Simulation summary

When a neutral N vacancy (next to 3 Y and 3 Zr) in Y5Zr3N8 (R-3m) (32-atom cell) is calculated with PBEsol, the DOS within ~0.4 eV of E$_F$ is 0.238 states/eV per atom.
When YIr3 (C2/m) is calculated with r2SCAN+rVV10, the DOS within ~0.4 eV of E$_F$ is 0.830 states/eV per atom.
We ran PBEsol on P substituting for Se in Cu5Se2O (P21/m) (1 in 8) and found that its DOS within ~0.4 eV of E$_F$ is 0.375 states/eV per atom.
When CNRuV$_3$ (C2, #5) is calculated with PBEsol (remark: doubtful: the average over energy may be far from the value at the Fermi level itself, and can even change the other way), the DOS within ~0.4 eV of E$_F$ is 0.682 states/eV per atom.
We ran PBEsol on Ti6PdIn (Pm-3) and found that its DOS within ~0.4 eV of E$_F$ is 1.275 states/eV per atom.
We ran LAK on a neutral Ca-on-Pt antisite (next to 2 Ca and 5 La) in CaLa3Pt2 (Pmc21) (24-atom cell) and found that its DOS within ~0.4 eV of E$_F$ is 0.898 states/eV per atom.
We ran HSE06 on a Re substitutional on Nb (Re$_{Nb}$) in cubic perovskite BaNbO$_3$ (site fraction 1/8) (remark: doubtful) and found that its DOS within ~0.4 eV of E$_F$ is 0.151 states/eV per atom.
We ran N12 on Cu$_4$Ni$_2$Pt (P$\bar{1}$, #2) and found that its DOS within ~0.4 eV of E$_F$ is 0.802 states/eV per atom.
We ran HISS on Ga substituting for Ti in Ti3Se4 (P63/m) (8.33% Ga) and found that its DOS within ~0.4 eV of E$_F$ is 0.282 states/eV per atom.
We ran PBEsol on a neutral Ga-on-Sc antisite defect (Ga$_{Sc}$) (next to 4 Ga, 1 Pd and 3 Rh) in Ga$_2$PdRhSc$_4$ (R$\bar{3}$m, #166) (simulation box of 32 atoms) and found that its DOS within ~0.4 eV of E$_F$ is 0.637 states/eV per atom.
We ran PBEsol on neutral H at an interstitial site (H$_{i}$) in Ba$_3$Ga$_2$ (P4/mbm, #127) (simulation box of 40 atoms) and found that its DOS within ~0.4 eV of E$_F$ is 1.168 states/eV per atom.
We ran rVV10 on a neutral vacancy on the Zr sublattice (V$_{Zr}$) (site 3 of 3) in S$_4$Te$_2$Zr$_3$ (P3m1, #156) (simulation box of 36 atoms) (remark: doubtful: the cell, or its vacuum, may be too small for this result) and found that its DOS within ~0.4 eV of E$_F$ is 0.289 states/eV per atom.